compound & symmetry & case & theory & remark & result \\
\hline
isolated Ar⁰–Sc⁰ atom pair & - & lowest electronic state found, classical scattering by the repulsive part of the potential, Ar striking Sc at rest, by laboratory energy & scalar-relativistic r2SCAN & not checked against measurements & nuclear stopping cross-section S$_{n}$(E) at E = 189 eV 336 eV Å²; nuclear stopping cross-section S$_{n}$(E) at E = 567 eV 565 eV Å²; nuclear stopping cross-section S$_{n}$(E) at E = 1889 eV 883 eV Å²; nuclear stopping cross-section S$_{n}$(E) at E = 5666 eV 1170 eV Å² \\
interstitial-type H defect near the boundary of non-crystalline HfO$_{2}$ on non-crystalline In$_{3}$GaZn$_{2}$O$_{8}$ & - & 6.3 Å into the amorphous In3GaZn2O8 from interface 1, bonded to 1 O at charge +1, bonded to 2 In at charge -1 & HISS & one site in one model; a metastable level in HSE06; its depth differs with its charge; the same calculation in HSE06 missed its lab check & E(0/-1) − E$_{V}$, with E$_{V}$ of amorphous In$_{3}$GaZn$_{2}$O$_{8}$ 1.63 eV \\
bare W(110) & - & reaction Mo(C6H6)2 → C12H11Mo* + H* (by C-H scission) at a full inhibitor layer of acetylacetone (enol) (bound by Hacac → C5H7O2* + ½ H2; 2.7 per nm²), less one molecule per cell,, 1.48 nm² cell, gas at 10 Pa & transition-state theory on rev-vdW-DF2//r2SCAN+rVV10 & not checked against measurements; a spectator ligand has slipped on or left its metal; a structure isn't fully relaxed; other bonds change too; with estimated vibrations & log10 of the net rate per site in s⁻¹ at 150 °C, for this reaction in the absence of competing ones 4.2; log10 of the net rate per site in s⁻¹ at 250 °C, for this reaction in the absence of competing ones 4.2; log10 of the net rate per site in s⁻¹ at 350 °C, for this reaction in the absence of competing ones 4.1 \\
amorphous Al$_{2}$O$_{3}$ with 7.2×10¹⁴ OH/cm² & - & reaction O-H* + WOCl4 → O-WOCl3* + HCl, 1.11 nm² cell, gas at 10 Pa & transition-state theory on ωB97M-V//r2SCAN+rVV10 & r2SCAN+rVV10 missed its lab check on sticking probabilities; a higher saddle may lie on the way; includes a surface proton's move; one patch of a glass that a learned potential made; other bonds change too; the slab has a lower form & activation energy of the reaction from the adsorbed state, from the local Arrhenius slope at 250 °C 0.39 eV; log10[k(250 °C)/s⁻¹] for the adsorbed precursor state reacting 9.5 \\
aqueous cleavage of the Ge-O bond of GeH2(GeH3)-OH (a cluster model of germanium) by F⁻ & - & 3 further explicit waters, etchant at 1 mol/L, associative path & LC-ωPBE-D3(BJ)/SMD//B3LYP-D4 & this method missed its lab check; no saddle was found, so a constrained structure stands in for it & Gibbs free energy change at 25 °C from the separated reactants to transition state 1 (Ge-F bond-forming step) 67.6 kJ/mol; Gibbs energy at 25 °C of the second transition state, where the germanium–oxygen bond breaks, referenced to infinitely separated reactants 82.4 kJ/mol \\
Ru(0001) (clean surface) & - & reaction EtOH → OEt* + H* (by O-H scission; EtOH = ethanol), 1.01 nm² cell & rev-vdW-DF2//r2SCAN+rVV10 & not checked against measurements & energy of the adsorbed products relative to the separated reactants -1.49 eV \\
BaIrIn$_{2}$ & Cmcm, orthorhombic & r2SCAN structure, axes a < c < b & r²SCAN & - & ballistic conductance per unit area across the (001) plane 0.373 ×10¹⁵ S/m²; ballistic conductance per unit area across the (100) plane 0.411 ×10¹⁵ S/m²; ballistic conductance per unit area across the (010) plane 0.235 ×10¹⁵ S/m²; ballistic conductance per unit area across the (110) plane 0.395 ×10¹⁵ S/m²; ballistic conductance per unit area across the (101) plane 0.404 ×10¹⁵ S/m²; ballistic conductance per unit area across the (011) plane 0.354 ×10¹⁵ S/m² \\
gas-phase DEA channel Ta(NH$_{2}$)$_{3}$ + e⁻ → Ta(NH$_{2}$)$_{2}$⁻ + NH$_{2}$ & - & - & PBE0-D3(BJ)//ωB97X-D3(BJ) & not checked against measurements & thermochemical threshold at 0 K 3.96 eV \\
h-BN & P63/mmc & vacancy of B, at the measured lattice, charge -1, spin 1, about D3h symmetry, nucleus: B with 3 N at 1.44 to 1.45 Å, 3.3 Å from the atom with the most spin, mean of 6 alike & r2SCAN on HSE06 geometries & in a test radical the isotropic part was over 25% off the all-electron value & ¹¹B isotropic HFCC 0.02 MHz; ¹¹B anisotropic hyperfine constant b (A∥ = a + 2b) 0.36 MHz \\
near-interface dangling-bond defect on a Si atom bonded to three O atoms, in SiO$_{2}$ on (001) silicon (model 2) & - & 2.6 Å into the amorphous SiO2 from interface 1, total charge 0, reaction: among the atoms of Si• + HCl, a step that breaks H-Cl and Si-H and forms Si-H and Si-Cl & r2SCAN + harmonic transition-state theory & one path at one site in one model; a more direct path may be much lower; only H's modes are counted, with one too many at the saddle; no tunnelling; not checked against measurements & forward H/D kinetic isotope effect at 125 °C 1.2; forward H/D kinetic isotope effect at 400 °C 1.1; k$_{H}$/k$_{D}$ for the reverse reaction at 125 °C 0.6; k$_{H}$/k$_{D}$ for the reverse reaction at 400 °C 0.8 \\
alpha-quartz SiO$_{2}$ & - & carbon-for-silicon substitution & HSE & the host's gap may be too narrow & (0/-2) level relative to the valence band maximum 7.33 eV; (0/-2) level's depth below the conduction band minimum 0.50 eV \\
electron-impact fragmentation of WO$_{2}$(NH$_{2}$)$_{2}$ gas into the cation WO(NH$_{2}$)$_{2}$⁺ and the atomic anion O⁻ & - & - & ωB97M-V//ωB97X-D3(BJ) & not checked against measurements & thermochemical threshold at 0 K 12.74 eV \\